Calculated properties

At the DFT (PBEsol) level, B5PAs2Sb2 (#44) shows a hole mass (harmonic mean over directions) of 0.235 m_e, a shear modulus (Hill average) of 113.1 GPa, a Young's modulus (Hill average) of 262.6 GPa, a Poisson's ratio (Hill average) of 0.161 and a Vickers hardness (empirical estimate) of 17.07 GPa.
At the DFT (PBEsol) level, ordered Sc0.4In0.6N (#44) shows a hole mass (harmonic mean over directions) of 0.705 m_e, a shear modulus (Hill average) of 47.35 GPa, a Young's modulus (Hill average) of 127.7 GPa, a Poisson's ratio (Hill average) of 0.348 and a longitudinal speed of sound in a polycrystal of 6.021 km/s.